DFT results

Q: What does r²SCAN+D4 give for PSI$_3$ (Pnma)?
A: The volume is 39.3 Å³ per atom.

Task: estimate the GGA-PBE result for CsLiWO4 (P63).
Answer: energy of formation -2.28 eV per atom

Q: What does r²SCAN+U give for CoNbO$_4$ (P-42$_1$m)?
A: The energy of formation is -2.19 eV per atom.

Task: estimate the r²SCAN+U result for Ba$_4$Fe$_4$O$_9$ (Fmmm).
Answer: largest atomic moment 3.91 μB, magnetisation 0.00 T and lead of parallel spins over the best other order -174 meV per magnetic atom